Calculated properties

BaSrZr2O6 [Amm2], on the lattice of BaSrTi2O6 by PBEsol → lowest optical phonon at the zone centre (negative if imaginary) 63.48 cm⁻¹, mean electronic relative permittivity 4.870, long-wavelength refractive index (mean over directions) 2.207
AlGaN2 [P3m1], -2% biaxial strain in the (11-20) plane by r2SCAN+rVV10 → lowest optical phonon at the zone centre (negative if imaginary) 188.0 cm⁻¹
lithium metagermanate (Li$_{2}$GeO$_{3}$) [#36], +1% biaxial strain in the (010) plane by PBE → energy relative to the unstrained cell 0.958 meV/atom, mean in-plane stress, positive in tension 1.371 GPa
SnCdZn$_{3}$Ag$_{3}$ [#25] by PBEsol → density 8.669 g/cm³, mean distance to the nearest neighbour 2.721 Å, lattice constant a 3.188 Å, lattice constant b 8.363 Å, lattice constant c 5.395 Å, mean distance from the Cd site to its 10 nearest neighbours 2.992 Å